single HCl molecule + free-standing graphene with a 6-atom, single-hexagon pore (physisorbed) was studied in RPBE-D3(0) on r2SCAN+rVV10 geometries (remark: the molecule can also react with the sheet), where its maximum magnitude of an atomic moment opposed to the main moment, PAW-sphere integrated equals 0.52 Bohr magnetons and its max. local moment magnitude (PAW sphere) equals 0.52 Bohr magnetons.
a single Br atom on suspended graphene containing a hexavacancy (one C6 ring removed) (at its landing site) was studied in r2SCAN+rVV10, where its maximum magnitude of an atomic moment opposed to the main moment, PAW-sphere integrated equals 0.56 Bohr magnetons and its max. local moment magnitude (PAW sphere) equals 0.56 Bohr magnetons.